At the r²SCAN level, the (1 0 -1) facet of SrTeO3 (strontium tellurite) (space group P2_1/c) (outermost layer O, subsurface O and O, from the bulk band edges) shows an electron affinity of 2.34 eV.
At the HSE06 level, a Ca(Hf)-Sn(Hf) pair in monoclinic hafnium(IV) oxide (space group P2_1/c) shows a metastable charge-state transition level (1−/2−) referenced to the VBM of 1.10 eV, a metastable charge-state transition level (1−/2−) under the CBM of 4.58 eV, a metastable charge-state transition level (2−/3−) referenced to the VBM of 5.21 eV and a metastable charge-state transition level (2−/3−) under the CBM of 0.48 eV.
According to r2SCAN with HSE06 band edges, Au on Al's site in wurtzite AlN (space group P63mc) (in the growth that favours it most) has a ΔE_f(q = +3) with the Fermi energy at the VBM of 5.30 eV, a ΔE_f(q = +2) with the Fermi energy at the VBM of 4.70 eV, a ΔE_f(q = +1) with the Fermi energy at the VBM of 5.02 eV, a ΔE_f(q = 0) with the Fermi energy at the VBM of 6.46 eV, a ΔE_f(q = -1) with the Fermi energy at the VBM of 8.68 eV and a ΔE_f(q = -2) with the Fermi energy at the VBM of 11.67 eV.
At the r²SCAN level, Ti on Si's site next to a vacancy of N in β-Si3N4 (space group P63/m) shows a metastable charge-state transition level (3+/2+) referenced to the VBM of -0.15 eV and a metastable charge-state transition level (2+/1+) referenced to the VBM of -0.55 eV.
At the HSE06 level, the (1 0 0) facet of CuInSiTe4 (space group I-4) (outermost layer half a layer of Te, subsurface half a layer of Te and CuInSi, from the bulk band edges) shows an ionisation energy of 5.77 eV.
At the HSE06 level, a disordered solid solution of Ag0.75Cu1.25CdSiS4 (space group Pmn2_1) shows a calculated band gap E_g of 2.24 eV.
At the r²SCAN level, the (0 0 1) facet of Nb12WO33 (space group C2) (outermost layer half a layer of O, subsurface O and Nb) shows a calculated E_g,surf of 0.33 eV.
According to r2SCAN+U, the (10-1) surface of double perovskite Ca2FeOsO6 (space group P21/c) (ending in half a plane of O over half a plane of O, O, Ca2FeOs, O, 2 O, 2 O and O, from the bulk band edges) has an electron affinity of 3.96 eV.